DFT results

At the PET-OMat-S (machine-learned potential) level, Al6 Co2 Cu3 Rh1 (space group Cmmm, #65) shows a Debye temperature from elastic constants of 439.1 K.
According to PET-OMAD-S (machine-learned potential), Ba3 Sr1 (space group Fm-3m, #225) has a Debye temperature from elastic constants of 103.5 K.
At the EAM (force field) level, L10 CuNi shows a Debye temperature from elastic constants of 401.5 K.
At the PET-OMat-S (machine-learned potential) level, Hf3 N1 Sc1 (space group Cmcm, #63) shows a Debye temperature from elastic constants of 308.6 K.
At the DFT (PBE) level, Hf2 Mg1 O5 (space group Cmcm, #63) shows a Debye temperature from elastic constants of 424.5 K.
At the r2SCAN meta-GGA level, Ag3 Cu5 (space group I4/mmm, #139) shows a Debye temperature from elastic constants of 298.8 K.
According to PET-OMAD-S (machine-learned potential), Mg7 Zn1 (space group P-6m2, #187) has a Debye temperature from elastic constants of 350.9 K.
According to MACE-MPA-0+D3(BJ) (machine-learned potential), Li1 Na1 Nb1 O6 Ta1 (space group R3, #146) has a Debye temperature from elastic constants of 494.5 K.
At the PET-OMat-S (machine-learned potential) level, Pb4 S4 Se1 Sn4 Te3 (space group R3m, #160) shows a Debye temperature from elastic constants of 173.9 K.
According to SevenNet-0 (machine-learned potential), N5 Nb3 Zr2 (space group C2/m, #12) has a Debye temperature from elastic constants of 481.2 K.
According to DFT (PBE), Al1 In1 N4 Sc1 Y1 (space group Cm, #8) has a Debye temperature from elastic constants of 420.4 K.
At the DFT (PBE) level, Ag1 Li2 (space group R3m, #160) shows a Debye temperature from elastic constants of 205.3 K.
At the DFT (PBE) level, Al1 As2 In3 P1 Sb1 (space group Pm, #6) (remark: doubtful) shows a Debye temperature from elastic constants of 256.3 K.
At the PET-OMAD-S (machine-learned potential) level, Pb2Sn2Se3S (space group I4/mmm) shows a Debye temperature from elastic constants of 199.8 K.
According to r2SCAN meta-GGA, Al2 As1 In2 P3 (space group Cmm2, #35) has a Debye temperature from elastic constants of 367.6 K.
At the SevenNet-0 (machine-learned potential) level, Cr1 O8 Ti1 V2 (space group C2/m, #12) shows a Debye temperature from elastic constants of 452.9 K.
According to PET-OMat-S (machine-learned potential), Pb4 S1 Se3 (space group Pm-3m, #221) has a Debye temperature from elastic constants of 187.8 K.
According to EAM (force field), FePd5 (space group Cm) has a Debye temperature from elastic constants of 297.1 K.
According to PET-OMat-S (machine-learned potential), Cl3 Cs2 I3 Pb1 Sn1 (space group Pmmm, #47) has a Debye temperature from elastic constants of 128.8 K.
According to r2SCAN meta-GGA, SnSiGe2 (space group Cm) has a Debye temperature from elastic constants of 353.2 K.
According to SevenNet-0+D3(BJ) (machine-learned potential), SrHfTaNbO8 (space group Cm) has a Debye temperature from elastic constants of 299.3 K.
At the MACE-MPA-0 (machine-learned potential) level, Hf1 O8 Si1 Sn2 (space group P-1, #2) shows a Debye temperature from elastic constants of 579.4 K.
At the DFT (PBE) level, Mo1 N2 Ti1 (space group P-6m2, #187) shows a Debye temperature from elastic constants of 832.7 K.
According to PET-OMAD-S (machine-learned potential), Ru4CuAg3 (space group R-3m) has a Debye temperature from elastic constants of 332.0 K.
At the SevenNet-0 (machine-learned potential) level, Lu3 Sc5 Te1 (space group P-62m, #189) shows a Debye temperature from elastic constants of 165.7 K.
According to DFT (PBEsol), InBPSb (space group P3m1) has a Debye temperature from elastic constants of 352.9 K.
At the DFT (PBEsol) level, Cd1 S4 Zn3 (space group P-43m, #215) shows a Debye temperature from elastic constants of 309.1 K.
According to SevenNet-l3i5+D3(BJ) (machine-learned potential), TiGe2O6 (space group C2) has a Debye temperature from elastic constants of 281.9 K.
According to MACE-MPA-0 (machine-learned potential), Hf8 Lu1 Y3 Zr4 (space group P-6m2, #187) has a Debye temperature from elastic constants of 231.0 K.
At the PET-MAD-S 1.6 (machine-learned potential) level, Au1 Pb8 Pd1 (space group C222, #21) shows a Debye temperature from elastic constants of 103.3 K.
According to SevenNet-0 (machine-learned potential), Ga1 In2 O6 Sc1 (space group R3, #146) has a Debye temperature from elastic constants of 461.6 K.
According to DFT (PBEsol), Al2 Ga3 In1 Sb6 (space group Cm, #8) has a Debye temperature from elastic constants of 247.7 K.